| compound | space group | functional | remark | volume [Å³/atom] |
|---|---|---|---|---|
| Ni4GeSi | P4mm | PBEsol | - | 11.6 |
| Nb2C | P-3m1 | MS-B86bl | - | 14.0 |
| Li3IrO4 | Cmmm | PBEsol | not the ground state | 8.9 |
| Zr2PdIn | P4/mmm | N12 | - | 19.7 |